formula; case; method; remark; result
(2×1)-reconstructed Ge(100) with SH/H-capped dimers (one of each per dimer), every SH on the same side of the row; etch step (*Ge)2(*GeH)Ge(SH) + H2O(g) → (*Ge)2(*GeH)Ge(OH) + H2S(g) (H2O replacing SH), Ge site with initial Ge–S 2.26 Å and Ge–Ge 2.45/2.46/2.50 Å, 1.28 nm² cell; RPBE//r2SCAN+rVV10; r2SCAN+rVV10 missed its lab check on barriers; "activation barrier (from the adsorbed state) 1.36 eV; transition-state energy (relative to the separated reactants) 1.30 eV; reverse barrier (from the adsorbed products) 0.67 eV"
α-cristobalite SiO2(101) with 4.9 single silanols per nm²; "reaction O-Mn(C5H5)* + H2O → O-Mn(OH)* + CpH (co-reactant's ligand exchange; following O-H* + MnCp2 → O-Mn(C5H5)* + CpH; the grafted Mn is bonded to one O and one OH of the surface), 1.63 nm² cell"; HSE06-D3(BJ)//r2SCAN+rVV10; "r2SCAN+rVV10 missed its lab check on barriers; a lower path may exist; the reference surface isn't in its lowest form; the reference surface relaxed to a lower form"; "activation barrier (from the adsorbed state) 0.76 eV; transition-state energy (relative to the separated reactants) -0.01 eV; reverse barrier (from the adsorbed products) 0.50 eV; overall barrier (largest rise from any state to a later one, desorption included) 0.97 eV"